zincblende Si0.5Ge0.5, Nb_Si defect, an ordered alloy, charge -1, spin 1, about Td symmetry, nucleus: Si with 4 Ge at 2.39 to 2.40 Å, 7.87 Å from the atom with the most spin, mean of 12 alike by r2SCAN on HSE06 geometries -> integrated spin magnetization in the atom's Voronoi volume 0.001 electrons